First-principles data

According to RPBE, the (001) facet of Fe3Mn2Zn in P4/mmm (slab: large) has a H adsorption energy (RPBE) of -0.49 eV, a N adsorption energy (RPBE) of -1.49 eV and a ΔE_H* − ΔE_N* (RPBE) of 1.00 eV. At the RPBE level, the (100) facet of As3W2 in C2/m shows a H adsorption energy (RPBE) of 0.21 eV, an OH adsorption energy (RPBE) of 0.26 eV and a RPBE ΔΔE_ads (H − OH) of -0.05 eV. At the RPBE level, the (001) facet of Mn2Ni2Sn3 in Pnma (slab: large) shows a H adsorption energy (RPBE) of -0.41 eV, a S adsorption energy (RPBE) of -1.16 eV and a ΔE_H* − ΔE_S* (RPBE) of 0.75 eV. At the RPBE level, the (001) facet of Cu6GaGe in Pmm2 (slab: large) shows a H adsorption energy (RPBE) of -0.10 eV, a S adsorption energy (RPBE) of -0.78 eV and a ΔE_H* − ΔE_S* (RPBE) of 0.68 eV.